Calculated properties

Within transition-state theory on rev-vdW-DF2//r2SCAN+rVV10, the reaction [C5HF6O2]* + Hf(NMe2)4 → NMe2* + [C5HF6O2]Hf(NMe2)3 (Hf(NMe2)4 = tetrakis(dimethylamido)hafnium) at a full inhibitor layer of hexafluoroacetylacetone (enol) (bound by Hhfac + NH2* → C5HO2F6* + NH3; 1.7 per nm²) on amorphous Si3N4 with 4.3×10¹⁴ cm⁻² NH2 and 4.3×10¹⁴ cm⁻² NH (1.16 nm² cell, gas at 10 Pa) (remark: not checked against measurements; its edge-sharing tetrahedra may be unusually reactive; one patch of a glass that a learned potential made; the slab has a lower form; with estimated vibrations) is found to have a log10 k_fwd (k_fwd in s⁻¹, adsorbed reactant) at 250 °C of -12.0. Within GGA-PBEsol, rutile TiO2 with 2 La for Ti and 1 O vacancy in 12 formula units (lowest arrangement found, stress-free, space group P1) (remark: not checked against measurements; the rutile cell is probably only metastable; the rutile cell is partly reconstructed; the rutile cell can't hold a distortion that may lower it) is found to have an ω_min of the optical phonons at Γ (35-atom cell, nonanalytic term excluded) of 54 cm-1 and a Gamma-point frequency of the top optical branch (35-atom cell, nonanalytic term omitted) of 845 cm-1.